Calculated properties

## Ga4AsPSb2 (I-4)
DFT (LDA) results
E_form: -0.23 eV atom⁻¹

## monoclinic titanium monoaluminide (TiAl) (P2_1/m, monoclinic)
r2SCAN+rVV10+SOC results
E_form: -0.41 eV atom⁻¹
expt.: TiAl (δ): formation enthalpy -73.9 kJ/mol, or -0.383 eV/atom

## tetragonal ordered Sn0.8Ge0.2Se (I4, tetragonal)
DFT-r2SCAN results
E_form: -0.35 eV atom⁻¹

## rhombohedral Mg2CdZn2S5 (R3m, rhombohedral)
DFT-HSE06 results
E_form: -1.16 eV atom⁻¹

## monoclinic ScInSe3 (P2_1/m, monoclinic)
PET-MAD-S 1.6+D3(BJ) (machine-learned potential) results
E_form: -1.31 eV atom⁻¹

## rhombohedral Mg2IrAl3 (R-3m, rhombohedral)
vdW-DF3-opt2 results
E_form: -0.38 eV atom⁻¹

## CsNaHgSe2 (I-4m2)
RPA@r2SCAN results
E_form: -0.98 eV atom⁻¹

## rhombohedral In2Ga3Al2As7 (R3m, rhombohedral)
DFT-PBEsol results
E_form: -0.29 eV atom⁻¹

## orthorhombic ZrPb2 (Cmcm, orthorhombic)
DFT-HSE06 results
E_form: -0.14 eV atom⁻¹

## monoclinic BeZn3Se4 (Pm, monoclinic)
r2SCAN+D3(BJ)-ATM results
remark: doubtful: it includes the strain energy of another functional's geometry
E_form: -0.83 eV atom⁻¹

## trigonal ScPd2ZnGa2 (P-3m1, trigonal)
DFT-HSE06 results
remark: doubtful: it includes the strain energy of another functional's geometry
E_form: -0.74 eV atom⁻¹

## Cs5HF4 (C2/m)
SevenNet-l3i5 (machine-learned potential) results
E_form: -2.16 eV atom⁻¹

## orthorhombic BaSr2CaTe4 (Cmmm, orthorhombic)
BLYP results
E_form: -1.85 eV atom⁻¹

## trigonal HfZrS3Te (P3m1, trigonal)
HSE06+D3(BJ) results
E_form: -1.63 eV atom⁻¹

## orthorhombic ordered Sc0.875In0.125N (Cmmm, orthorhombic)
DFT (LDA) results
remark: doubtful: it includes the strain energy of another functional's geometry
E_form: -2.00 eV atom⁻¹

## tetragonal PbSi4C5 (I-4, tetragonal)
DFT-PBEsol results
E_form: 0.12 eV atom⁻¹

## Au4In2Sn3BiSb2 (I-42m)
DFT (LDA) results
remark: doubtful: it includes the strain energy of another functional's geometry
E_form: -0.09 eV atom⁻¹

## tetragonal LiZnSbO4 (I-4, tetragonal)
DFT-HSE06 results
E_form: -1.48 eV atom⁻¹

## Sr2NF (Fd-3m)
DFT-r2SCAN results
E_form: -2.07 eV atom⁻¹

## LaSc2In3 (P4/mmm)
RPA@r2SCAN results
remark: doubtful: it includes the strain energy of another functional's geometry
E_form: -0.47 eV atom⁻¹

## monoclinic In3GaP2Sb2 (C2/m, monoclinic)
DFT-HSE06 results
E_form: 0.03 eV atom⁻¹

## monoclinic Cd2Hg3SSeTe3 (Cm, monoclinic)
TPSS results
remark: doubtful: it includes the strain energy of another functional's geometry
E_form: -0.26 eV atom⁻¹

## rhombohedral BaRhZn2 (R-3m, rhombohedral)
DFT-HSE06 results
E_form: -0.39 eV atom⁻¹

## rhombohedral Ca2ScBiO6 (R-3, rhombohedral)
optPBE-vdW results
E_form: -2.66 eV atom⁻¹

## cubic Au7Zn (Fm-3m, cubic)
MS0 results
E_form: -0.08 eV atom⁻¹

## cubic LiMgPtSn (F-43m, cubic)
DFT-r2SCAN results
E_form: -0.71 eV atom⁻¹

## tetragonal BaSrTa2N2Se4 (I4mm, tetragonal)
DFT-r2SCAN results
E_form: -1.29 eV atom⁻¹

## tetragonal LaPtP (I4_1md, tetragonal)
PET-MAD-S 1.6 (machine-learned potential) results
E_form: -1.54 eV atom⁻¹

## tetragonal Zr3Zn (I4/mmm, tetragonal)
DFT (LDA) results
E_form: -0.16 eV atom⁻¹

## tetragonal Hf2MoIn (P4/mmm, tetragonal)
RPA@r2SCAN results
E_form: -0.22 eV atom⁻¹

## rhombohedral Al3B2N4Sb (R3m, rhombohedral)
MACE-MPA-0 (machine-learned potential) results
E_form: -0.59 eV atom⁻¹

## monoclinic HgPb2Sn3Te6 (C2/m, monoclinic)
DFT-HSE06 results
remark: doubtful: it includes the strain energy of another functional's geometry
E_form: -0.29 eV atom⁻¹